r2SCAN predicts that an O atom (bonded to 1 Ga and 2 Zn; 3.30 Å from the defect) at interstitial H (charge -1; as a hydroxyl; nearest metals Ga at 2.5 Å, Ga at 2.5 Å, Ga at 2.5 Å, Zn at 2.6 Å and Ga at 3.2 Å) in amorphous Ga-Zn oxide (Ga:Zn = 5:1) (remark: such values missed their lab check; a learned potential made the glass; metals trap two of the electrons) has a ¹⁷O NMR quadrupolar coupling parameter C_Q of 5.35 MHz and an electric-field-gradient (EFG) asymmetry η of 0.69. LAK on r2SCAN geometries gives an O atom (bonded to 1 Ga and 3 Zn; 2.83 Å from the defect) at an O vacancy holding one H (charge +1; as H on metal; the missing O was bonded to 2 Ga and 2 Zn; nearest metals Ga at 1.8 Å, Ga at 2.1 Å, Zn at 2.4 Å, Zn at 2.4 Å and Zn at 3.5 Å) in amorphous Ga-Zn oxide (Ga:Zn = 1:1) (remark: such values missed their lab check; a learned potential made the glass) a ¹⁷O NMR quadrupolar coupling parameter C_Q of -2.60 MHz.